r2SCAN+rVV10 gives ZrPt3 in P63/mmc, hexagonal a formation energy of -1.10 eV/atom.

HSE06 gives Rb2CdGeTe4 in I-42m, tetragonal a formation energy of -0.71 eV/atom.

r²SCAN gives PbBrCl in Pnma a formation energy of -1.24 eV/atom.

r2SCAN+rVV10 predicts that NaMg2Bi2 in P-3m1, trigonal has a formation energy of -0.32 eV/atom.

r²SCAN gives TiTaNb2C2N2 in R-3m, rhombohedral a formation energy of -0.97 eV/atom.

r²SCAN gives Ba4Ga10Sn13 in I-43m, cubic a formation energy of -0.36 eV/atom.

r²SCAN predicts that In2Ga2Hf5O16 in C2/m, monoclinic has a formation energy of -3.03 eV/atom.

r2SCAN+rVV10 gives TlBaSn2O6 in Fm-3m a formation energy of -1.90 eV/atom.

r2SCAN+rVV10 predicts that Cs3AlBi2 in Pbca has a formation energy of -0.48 eV/atom.

r2SCAN+U gives Zn2Ni3O8 in R-3m, rhombohedral a formation energy of -0.92 eV/atom.

r²SCAN gives barium gallate in P63, hexagonal a formation energy of -2.45 eV/atom.

r2SCAN+rVV10 gives ordered Ga0.5Al0.5Ge0.5Si0.5As in P3m1, trigonal a formation energy of -0.32 eV/atom.

r²SCAN gives AcC2 in I4/mmm a formation energy of -0.26 eV/atom.

HSE06 predicts that AlTa3S6 in P6322, hexagonal has a formation energy of -1.26 eV/atom.

r²SCAN gives NaGeSi5 in Pnma a formation energy of 0.04 eV/atom.

r²SCAN predicts that ordered AuCd0.75Zn0.25 in P4/mmm, tetragonal has a formation energy of -0.21 eV/atom.

r2SCAN+U predicts that V2W3O14 in P2/c has a formation energy of -2.20 eV/atom.

r²SCAN gives V2Co3Sn2 in P-4m2, tetragonal a formation energy of -0.03 eV/atom.

r2SCAN+rVV10 gives BaZnSnAs in I4/mmm, tetragonal a formation energy of -0.71 eV/atom.

r2SCAN+rVV10 predicts that KTlSe in Pbcm, orthorhombic has a formation energy of -0.90 eV/atom.

r2SCAN+U gives Bi5V3O15 in P1 a formation energy of -1.87 eV/atom.

r²SCAN gives HgGe2Si20P6H6 in R-3, rhombohedral a formation energy of -0.02 eV/atom.

r²SCAN predicts that SiSeS in P3221 has a formation energy of -0.61 eV/atom.

r2SCAN+U gives MgTiVO4 in P4122, tetragonal a formation energy of -2.95 eV/atom.